Simulation summary

- amorphous In-Zn oxide (In:Zn = 2:1), Zn atom (bonded to 4 O at 1.91 to 2.13 Å), defect-free, quenched sample 2: r²SCAN with semicore states (remark: such values missed their lab check; a learned potential made the glass) ⁶⁷Zn quadrupole coupling constant (C_Q) 25.7 MHz
- electron-induced heterolytic cleavage HfF4(AsH3) → HfF3(AsH3)⁺ + F⁻ in the gas phase: B2GP-PLYP-D3(BJ)//ωB97X-D3(BJ) (remark: not checked against measurements) thermochemical threshold at 0 K 9.69 eV
- amorphous SiO2 with 4.1 OH per nm², reaction O-H* + Ru(EtCp)2 → O-Ru(EtCp)* + EtCpH (Ru(EtCp)2 = bis(ethylcyclopentadienyl)ruthenium) at a full inhibitor layer of trimethoxy(phenyl)silane (bound by SiPh(OMe)3 + H* → SiC8H11O2* + CH4O; 2.1 per nm²), 1.45 nm² cell, gas at 10 Pa: transition-state theory on HSE06-D3(BJ)//r²SCAN+rVV10 (remark: not checked against measurements; one patch of a glass that a learned potential made; the slab has a lower form; with estimated vibrations) Arrhenius activation energy of the surface reaction starting from the adsorbed state at 250 °C 3.22 eV, base-10 logarithm of the unimolecular rate constant from the adsorbed state in s⁻¹ at 250 °C -20.0, log10 of the back-reaction rate constant in s⁻¹ at 250 °C 5.5, log10 of the reaction probability at 250 °C -31.9
- the reaction CH3C* + O* → CH2C* + OH* on Ru(10-15): harmonic transition-state theory on optB88-vdW//rev-vdW-DF2 (remark: the same calculation in rev-vdW-DF2 missed its lab check on barriers) log₁₀(k1/s⁻¹), forward step, per site with θ = 1 for each adsorbed reactant, T = 200 °C 1.1, log₁₀(k1/s⁻¹), forward step, per site with θ = 1 for each adsorbed reactant, T = 300 °C 3.0, log₁₀(k1/s⁻¹), forward step, per site with θ = 1 for each adsorbed reactant, T = 400 °C 4.3, lg(k_rev/s⁻¹) at 300 °C, site-normalised, unit coverages 2.8
- bare Rh(111), C atom (bonded to 2 H, O and C) of intact adsorbed EtOH, coverage 1.01 per nm²: r²SCAN on r²SCAN+rVV10 geometries Bader atomic charge q(C) in the electronic ground state 0.45 e, Bader charge of C with the core hole (hole charge included) -0.62 e, increase in the adsorbate's Bader electron population with the core hole (an overestimate of the charge transfer) 0.40
- tBuCOOH adsorbed on hydroxylated α-Al2O3(0001), with 15.3 bridging OH per nm², molecular adsorption, coverage 0.73 nm⁻²: r²SCAN+rVV10 deformation energy of the surface 0.12 eV, adsorbate strain energy (distortion/interaction analysis) 0.21 eV, adsorbate-slab interaction energy, excluding deformation energies -1.44 eV, E_ads,nl (nonlocal dispersion part of the adsorption energy) -0.31 eV
- amorphous mixed oxide of indium, gallium and zinc in the atomic proportions 4:1:1, O atom (bonded to 4 In; 3.11 Å from the defect) at interstitial H (charge -1; as a hydroxyl; nearest metals Ga at 2.4 Å, In at 2.6 Å, In at 2.7 Å, In at 2.8 Å and In at 3.2 Å): LAK on r²SCAN geometries (remark: such values missed their lab check; a learned potential made the glass; metals trap two of the electrons, and in HSE06 such forms are almost never as stable as charge +1; includes a lasting rearrangement of the glass) ¹⁷O NMR quadrupolar coupling parameter C_Q 2.47 MHz
- clean TiN(100), MoO2Br2 adsorbed on a full inhibitor layer of bis(dimethylamino)dimethylsilane (bound by SiMe2(NMe2)2 → SiC4H12N* + C2H6N*; 1.1 per nm²), lateral cell area 1.78 nm², under 10 Pa of gas: transition-state theory on optB88-vdW//r²SCAN+rVV10 (remark: not checked against measurements; with estimated vibrations) common logarithm of the fraction of sites occupied by the intact molecule at equilibrium at 400 °C, disregarding reactions 0.0
- SiHCl3 on the 2×1 reconstructed Ge(100) surface terminated by one Cl per dimer atom, molecular adsorption, coverage 0.78 nm⁻²: HSE06-D3//r²SCAN+rVV10 (remark: not checked against measurements) binding energy to the surface (negative if bound) -0.36 eV
- amorphous HfO2 with 6.7 OH/nm², reaction [C4H9S]* + Hf(OtBu)4 → OtBu* + [C4H9S]Hf(OtBu)3 (Hf(OtBu)4 = tetrakis(tert-butoxo)hafnium) at a full inhibitor layer of butanethiol (bound by BuSH + OH* → C4H9S* + H2O; 3.3 per nm²), less one molecule per cell,, lateral cell area 1.19 nm², under 10 Pa of gas: transition-state theory on HSE06-D3(BJ)//r²SCAN+rVV10 (remark: not checked against measurements; crowded by its periodic images; in the adsorbed product the ligand only bridges to the surface; no saddle was found; one patch of a glass that a learned potential made; the products lie above the transition state; with estimated vibrations) log10 of the site-normalized net reaction rate in s⁻¹ at 150 °C, with competing channels neglected -14.8, log10 of the site-normalized net reaction rate in s⁻¹ at 250 °C, with competing channels neglected -11.7, log10 of the site-normalized net reaction rate in s⁻¹ at 350 °C, with competing channels neglected -9.5
- oxygen-doped wurtzite Al0.75Sc0.25N (12.5% of the anion sites) with 4.17% compensating cation vacancies, zero external stress, random alloy modelled by one Al34Sc12N42O6 SQS, no domain walls: r²SCAN+rVV10 (remark: not checked against measurements) elastic stiffness coefficient c11 (Voigt notation) 306 GPa, elastic stiffness coefficient c12 (Voigt notation) 142 GPa, elastic stiffness coefficient c13 (Voigt notation) 117 GPa, elastic stiffness coefficient c33 (Voigt notation) 237 GPa, elastic stiffness coefficient c44 (Voigt notation) 99 GPa
- amorphous InGaZnO4, O atom (bonded to 1 In, 1 Ga and 1 Zn; 2.88 Å from the defect) at interstitial H (charge +1; as a hydroxyl; nearest metals In at 2.5 Å, In at 2.7 Å, In at 2.7 Å, Ga at 2.7 Å and Ga at 2.8 Å): LAK on r²SCAN geometries (remark: such values missed their lab check; a learned potential made the glass) ¹⁷O NMR quadrupolar coupling parameter C_Q 5.10 MHz
- (010) 180° domain wall in orthorhombic Pca21 Hf0.5Zr0.5O2, with the tetragonal pattern reversed and the polar layers shifted by half a cell, cations ordered in planes that alternate along c: r²SCAN+rVV10 mean Hf bond length in the bulk-like region of a domain 2.144 Å, mean Zr bond length in the bulk-like region of a domain 2.159 Å, d_mean(Hf) at the domain wall 2.144 Å, d_mean(Zr) at the domain wall 2.161 Å, average Hf bond length at the saddle point of domain-wall motion 2.128 Å, average Zr bond length at the saddle point of domain-wall motion 2.142 Å
- clean copper (111) surface, reaction Hf(NMe2)4 → C8H23HfN4* + H* (by C-H scission; Hf(NMe2)4 = tetrakis(dimethylamido)hafnium) at a full inhibitor layer of 1,3-dimethylimidazol-2-ylidene (bound by IMe → C5H7N2* + ½ H2; 3.4 per nm²), less one molecule per cell,, lateral cell area 1.48 nm², under 10 Pa of gas: transition-state theory on r²SCAN+rVV10 (remark: not checked against measurements; from a constrained structure, not a true saddle; its electronic state is in doubt; the inhibitors move aside, over an unknown barrier; with estimated vibrations) Arrhenius activation energy of the surface reaction starting from the adsorbed state at 250 °C 1.50 eV, log10(ν / s⁻¹) of the reaction out of the adsorbed state at 250 °C 9.9, base-10 logarithm of the unimolecular rate constant from the adsorbed state in s⁻¹ at 250 °C -4.5, log10 of the reaction probability at 250 °C -14.3
- isolated system of one neutral tellurium atom and one neutral tantalum atom, lowest state found, E(AB) − E(A) − E(B): scalar-relativistic ωB97M-V (remark: not checked against measurements) interaction energy ΔE_int at 0.4 Å 8278.5 eV, interaction energy ΔE_int at 0.45 Å 5708.8 eV, interaction energy ΔE_int at 0.5 Å 4065.7 eV, interaction energy ΔE_int at 0.6 Å 2215.1 eV, interaction energy ΔE_int at 0.7 Å 1266.6 eV, interaction energy ΔE_int at 0.8 Å 747.3 eV
- Sn [I41/amd, No. 141], glide on (011) with slip vector 1/2[1-11]: DFT (r2SCAN) modulus of the Burgers vector for this slip 4.456 Å
- the gas-phase reaction Sc(NEtMe)3 → Sc(NEtMe)2 + NEtMe: a collision-limit estimate on ωB97M(2)//PBE0-D3(BJ) (remark: not checked against measurements) upper-bound log10 k(p→∞) at 200 °C, with k in s⁻¹ -19.5, upper-bound log10 k(p→∞) at 300 °C, with k in s⁻¹ -12.5, upper-bound log10 k(p→∞) at 400 °C, with k in s⁻¹ -7.6
- NiAl [Pm-3m, No. 221], glide on (110) with slip vector 1/2[1-11], 3% compressive strain normal to the plane, including the work done against the constant normal stress: DFT (r2SCAN) (remark: not checked against measurements) unstable SFE with both in-plane and out-of-plane relaxation 969 mJ/m², position of the unstable stacking fault as a fraction of the slip vector (normal and lateral relaxation) 0.47
- hydroxylated β-Ga2O3(010) with 5.8 terminal and 5.8 bridging OH/nm², reaction O-H* + SnMe4 → O-SnMe3* + CH4 (first ligand exchange), 1.37 nm² simulation cell: RPBE//r²SCAN+rVV10 (remark: not checked against measurements) E_ads before reaction (negative = bound) 0.57 eV, reaction energy ΔE, separated reactants → separated products -0.34 eV, energy of the separated products relative to the separated reactants, at the best site found -0.43 eV, energy change from separated reactants to products still adsorbed on the surface -0.04 eV, energy of desorption of the gaseous product -0.30 eV
- beta-NbPd3, r2SCAN-relaxed structure, c < a < b: DFT (PBEsol) vF (Fermi-surface average) 3.74 ×10⁵ m/s
- gas-phase silylation Rh(acac)(cod) + Si2H6 → Rh(SiH3)(cod) + SiH3OC(CH3)(CHC(CH3)(O)), acac: acetylacetonate, cod: 1,5-cyclooctadiene: transition-state theory with Eckart tunneling on r²SCAN-D4//ωB97X-D3(BJ) (remark: not checked against measurements; a far lower saddle may exist) log10 k at 100 °C (high-pressure limit, k in cm³ molecule⁻¹ s⁻¹) -23.7, log10 k at 200 °C (high-pressure limit, k in cm³ molecule⁻¹ s⁻¹) -20.8, log10 k at 300 °C (high-pressure limit, k in cm³ molecule⁻¹ s⁻¹) -19.8, log10 k at 400 °C (high-pressure limit, k in cm³ molecule⁻¹ s⁻¹) -19.1
- SiI3OCH3 adsorbed on the Si-terminated NbSi2(10-12) surface: rev-vdW-DF2 (remark: this method missed its lab check on binding energies) Gibbs adsorption energy within the harmonic approximation at 200 °C and 10 Pa 0.61 eV, Gibbs adsorption energy within the harmonic approximation at 300 °C and 10 Pa 0.90 eV, Gibbs adsorption energy within the harmonic approximation at 400 °C and 10 Pa 1.18 eV
- cluster of 5 Pt atoms on freestanding single-layer MoS2 with one S vacancy per 16 top-layer S sites, unreacted with the surface: DFT (PBEsol) (remark: the same calculation in r2SCAN+rVV10 missed its lab check; the flat form isn't level) energy of the heaped or upright form less the flat-lying form -1.25 eV
- gaseous AlMe(CF3)⁺, singlet, rearranged, cation of: methyl(trifluoromethyl)aluminium: ωB97X-D3(BJ) stockholder (Hirshfeld) charge on Al 0.82 e